Simulation summary

According to r2SCAN, strontium calcium orthosilicate (P21/m, No. 11) has a field gradient Vzz (Sr) of -6.42 ×10²¹ V/m², a field gradient's asymmetry (Sr) of 0.54, a quadrupole coupling size (Sr) of 47.4 MHz, a highest NQR line (Sr) of 7.70 MHz, a field gradient Vzz (Ca) of -2.69 ×10²¹ V/m² and a field gradient's asymmetry (Ca) of 0.54.

At the r2SCAN level, monostrontium ruthenate (P63/mmc, No. 194) shows a reflectance (450 nm) of 14 %, a reflectance (550 nm) of 15 %, a reflectance (633 nm) of 22 % and a reflectance (650 nm) of 23 %.

At the r2SCAN level, MnPdAuIn (F-43m) shows a reflectance (450 nm) of 33 %, a reflectance (550 nm) of 42 %, a reflectance (633 nm) of 78 % and a reflectance (650 nm) of 80 %.

At the r2SCAN level, La6PdAu (I4/mmm) shows a mean Bader charge (La) of 0.50 e, a mean Bader charge (Pd) of -1.49 e and a mean Bader charge (Au) of -1.53 e.

At the HSE06 level, Ba2LaUO6 (I4/m, No. 87) shows a theoretical band gap of 3.93 eV.

According to r2SCAN, BaCu2Ge2 (P4/nmm, No. 129) has an interband ε2 (3 eV) of 10 and an interband ε2 (5 eV) of 7.1.

At the r2SCAN level, Hf3Mn4Ge4 (Immm, No. 71) shows a sizes of spin moments (with spin-orbit coupling, Hf) of 0.19 μB and a sizes of spin moments (with spin-orbit coupling, Mn) of 3.14 μB.

At the r2SCAN+rVV10 level, Ag3SbSe4 (Pmn21, No. 31) shows a mean Bader charge (Ag) of 0.33 e, a mean Bader charge (Sb) of 1.16 e and a mean Bader charge (Se) of -0.54 e.